First-principles data

Sr2AuP (R-3m) was studied in PET-OMAD-S (machine-learned potential) (remark: without LO-TO splitting), where its highest-frequency Γ mode without LO–TO splitting equals 212 cm^-1.

Within r2SCAN meta-GGA, In4AsSb3 (P3m1) (remark: without LO-TO splitting) is found to have a highest-frequency Γ mode without LO–TO splitting of 206 cm^-1.